Q: What does MACE-MPA-0 (machine-learned potential) give for Ca2Pd4Ga3Si (P-4m2, no. 115) (remark: doubtful: it relaxed to a cell whose proportions differ from the given one's by over 8%)?
A: The B0 is 76 GPa.

Q: What does PET-MAD-S 1.6 (machine-learned potential) give for Ra2Na3AgSi2S8 (P2, no. 3)?
A: The B0 is 39 GPa.

Q: What does MACE-MPA-0 (machine-learned potential) give for TiNi3Zn2 (P4/mmm, no. 123)?
A: The B0 is 142 GPa.

Q: What does MACE-MPA-0 (machine-learned potential) give for Ca3InO (P63/mmc)?
A: The B0 is 36 GPa.

Q: What does GGA-PBEsol give for La2RuAlO6 (R-3, no. 148)?
A: The B0 is 200 GPa.

Task: estimate the GGA-PBEsol result for LaRhGa4SiGe (P4mm, no. 99).
Answer: B0 98 GPa

Q: What does PET-MAD-S 1.6 (machine-learned potential) give for Pd16AgAu (C2/m)?
A: The B0 is 160 GPa.

Q: What does GGA-PBEsol give for Ti6V6MnCu2 (Fmmm, no. 69)?
A: The B0 is 161 GPa.